First-principles data

r2SCAN gives TaN (I41md) a hole eff. mass (ab plane) of 0.18 m₀ and an effective hole mass along the crystallographic c axis of 0.34 m₀.
r2SCAN + spin-orbit coupling gives Sr6Sn2NF (Fm-3m) a spin splitting of the valence band of 0.00 meV, a linear-in-k valence-band spin-splitting parameter of 0.00 eV Å, an energy separation of the spin-split conduction bands of 0.00 meV and a CB spin-splitting coefficient α of 0.00 eV Å.